hydroxylated m-HfO2(-111) with terminal and bridging OH coverages of 2.3 and 2.3 nm⁻², Hf atom (in C6H17HfN2; bonded to H and 2 N, and to 2 O of the surface) of the adsorbed product of the step O-Hf(NEtMe)3* → O-HfH(NEtMe)2* + MeN=CHMe (earlier: Hf(NEtMe)4 binds at O-H and loses NEtMe as HNEtMe), coverage 0.76 per nm² | HSE06 ΔSCF on r2SCAN+rVV10 geometries (remark: its lab check passed, but had no case like this; its calibration, in a metal, may not carry over; the product may have lower forms; less sure for a transition metal in a compound) | core-level Hf 4f7/2 binding energy (from the vacuum level of the adsorbate-free surface, calibrated to one measured line): 20.54 eV